Calculated properties

OFR2 gives the Mg₂Au₃Bi (101) surface (No. 123) (12.7 Å film) (remark: doubtful: it includes the strain energy of another functional's geometry) an E_surf of 0.92 J m-2.

PET-OMat-S (machine-learned potential) predicts that the Ge₂Si₅C (010) surface (No. 8) (3.7 Å film) has an E_surf of 0.87 J m-2.

PET-OMAD-S (machine-learned potential) gives the Y₃CBi (100) surface (No. 127) (3.4 Å film) (remark: doubtful) an E_surf of 1.09 J m-2.

DFT-LDA predicts that the Rb₂CdZn₂S₄ (010) surface (No. 12) (5.8 Å film) (remark: doubtful: it includes the strain energy of another functional's geometry) has an E_surf of 0.72 J m-2.

r2SCAN meta-GGA gives the Sc₅Zn₄Al (101) surface (No. 123) (6.5 Å film) an E_surf of 1.63 J m-2.

BLYP gives the (010) surface of LaIrAuAl5 (Imm2) (11.0 Å film) (remark: doubtful: it includes the strain energy of another functional's geometry) an E_surf of 0.98 J m-2.

HSE06 hybrid DFT gives the (010) surface of TiVO4 (Pmc21) (8.7 Å film) an E_surf of 1.41 J m-2.

r2SCAN+SOC gives the YPd₂Sb (101̄0) surface (No. 194) (11.7 Å film) (remark: doubtful: it includes the strain energy of another functional's geometry) an E_surf of 1.38 J m-2.

MEAM (force field) predicts that the MoPd₂ (0001) surface (No. 166) (20.2 Å film) has an E_surf of 1.11 J m-2.

DFT (PBEsol) gives the double perovskite La₂ZnRhO₆ (010) surface (11.3 Å film) an E_surf of 1.26 J m-2.

DFT (PBEsol) predicts that the W₂IrRh (110) surface (No. 123) (3.9 Å film) has an E_surf of 3.40 J m-2.

HSE12s+SOC predicts that the Ru₄RhAl₅ (101) surface (No. 123) (8.7 Å film) (remark: doubtful: it includes the strain energy of another functional's geometry) has an E_surf of 2.70 J m-2.

r2SCAN meta-GGA predicts that the (0001) surface of Mg6In8Ga (R-3) (12.2 Å film) has an E_surf of 0.40 J m-2.

r2SCAN meta-GGA gives the alpha-quartz GeO₂ (101̄1) surface (3.4 Å film) an E_surf of 1.25 J m-2.

r2SCAN meta-GGA gives the SrNi₄Sn₂ (101) surface (No. 140) (13.7 Å film) an E_surf of 1.22 J m-2.

SG4 gives the TiNb₂Mo (110) surface (No. 225) (4.5 Å film) (remark: doubtful: it includes the strain energy of another functional's geometry) an E_surf of 2.41 J m-2.

r2SCAN meta-GGA gives the AuCuSi (110) surface (No. 216) (8.1 Å film) an E_surf of 0.92 J m-2.

HSE06 hybrid DFT predicts that the (101) surface of Ta3WRu2 (P4/mmm) (9.0 Å film) (remark: doubtful: it includes the strain energy of another functional's geometry) has an E_surf of 3.36 J m-2.

r2SCAN meta-GGA predicts that the Al₄AsSb₃ (112̄0) surface (No. 156) (10.6 Å film) has an E_surf of 0.56 J m-2.

HSE06 hybrid DFT predicts that the CaMnRhP₂ (100) surface (No. 119) (7.9 Å film) (remark: doubtful: it includes the strain energy of another functional's geometry) has an E_surf of 0.39 J m-2.

PET-MAD-S 1.6 (machine-learned potential) predicts that the Ti₅Zn₂Al (100) surface (No. 139) (5.9 Å film) has an E_surf of 2.04 J m-2.

r2SCAN meta-GGA gives the (101) surface of Ca2Rh (I4/mcm) (6.9 Å film) an E_surf of 0.76 J m-2.

BLYP predicts that the (001) surface of Co4GaSe8 (F-43m) (15.0 Å film) (remark: doubtful: it includes the strain energy of another functional's geometry) has an E_surf of 0.00 J m-2.

WC gives the Ag₃Sn (0001) surface (No. 194) (7.1 Å film) an E_surf of 0.91 J m-2.